{"formula": "ordered Mg0.25Cd0.75Se", "sg": "P-43m", "case": "(110) facet", "xc": "HSE06, as a correction to r2SCAN+rVV10", "ionisation energy by HSE06 [eV]": 6.48, "electron affinity by HSE06 at the most stable face [eV]": 4.44}
{"formula": "Zr9O2N4", "sg": "P-3c1", "xc": "PBEsol", "calculated band gap [eV]": 0.00}
{"formula": "BaMn2O4", "sg": "P21/m", "xc": "HSE06", "calculated band gap [eV]": 3.10}
{"formula": "BaBi2F8", "sg": "C2/m", "xc": "r2SCAN+rVV10", "net magnetic moment [μB per atom]": 0.00}
{"formula": "VCrIr2", "sg": "P4/mmm", "xc": "r2SCAN", "formation energy [eV per atom]": -0.41}
{"formula": "Sr5GeSb2", "sg": "Pnma", "xc": "r2SCAN+rVV10", "formation energy [eV per atom]": -1.06}
{"formula": "Mg2ZnO3", "sg": "Cmc21", "xc": "r2SCAN", "volume [Å³ per atom]": 11.8}
{"formula": "Mg4Nb6O19", "sg": "I23", "xc": "r2SCAN+rVV10", "formation energy [eV per atom]": -2.83}
{"formula": "B2 RhZn", "case": "helium at an interstitial site (He_i)", "xc": "r2SCAN", "change of the cell's net moment with one He atom added [μB]": 0.00}
{"formula": "Pb7PtZr8O24", "sg": "P1", "xc": "B3LYP", "formation energy [eV per atom]": -2.63}
{"formula": "cubic titanium carbide", "case": "(310) facet", "xc": "r2SCAN", "remark": "on (310), with the saddle 0.94 eV below the gas", "barrier to splitting gaseous H2O in r2SCAN [eV]": 0.00}
{"formula": "Mg8Sn8Sb15F", "sg": "C2", "xc": "HSEsol", "volume [Å³ per atom]": 32.3}
{"formula": "rhombohedral bismuth telluride", "xc": "optB86b-vdW", "density [g/cm³]": 7.66, "energy above competing phases [meV/atom]": -55, "experiment": "density 7.7 g/cm³ (tetradymite)"}
{"formula": "ZrTa2B4", "sg": "Immm", "xc": "r2SCAN", "formation energy [eV per atom]": -0.93}
{"formula": "ordered Cd0.2Zn0.8Te", "sg": "P3m1", "case": "antimony-on-tellurium substitution (Sb_Te)", "xc": "r2SCAN+rVV10, against HSE06's band edges", "defect's deepest level, from the nearer band edge [eV]": 0.74, "defect's acceptor level, above the valence-band top [eV]": 0.74}
{"formula": "Ni4Nb2O9", "sg": "Pbcn", "case": "(102) facet", "xc": "r2SCAN+U+rVV10", "surface energy [J/m²]": 1.65}
{"formula": "Cu2InBSe4", "sg": "I-4", "xc": "r2SCAN", "bulk modulus [GPa]": 75}
{"formula": "TbNiGe3", "sg": "Cmmm", "case": "(131) facet", "xc": "RPBE", "remark": "on (131), next to Ni", "barrier to splitting gaseous CH4 in RPBE [eV]": 1.421, "transition-state energy for splitting CH4 in RPBE [eV]": 1.42}
{"formula": "Ca4Sb2Te", "sg": "I-42d", "case": "(100) facet", "xc": "r2SCAN", "remark": "may be polar", "surface energy [J/m²]": 0.81}
{"formula": "BaCaO2", "sg": "I41/amd", "xc": "r2SCAN", "formation energy [eV per atom]": -2.87}
{"formula": "Sc5ZrCu4", "sg": "P4mm", "xc": "r2SCAN", "shear modulus [GPa]": 42, "Young's modulus [GPa]": 108}
{"formula": "HfSnO4", "sg": "Cmmm", "xc": "r2SCAN", "electronic permittivity by r2SCAN": 4.18}
{"formula": "TlNd5Se4", "sg": "I4/m", "xc": "RPBE", "adsorption energy of N by RPBE [eV]": -0.31}
{"formula": "C6H14O4N4S", "sg": "C2/c", "xc": "r2SCAN+rVV10", "shear modulus [GPa]": 9, "Young's modulus [GPa]": 23}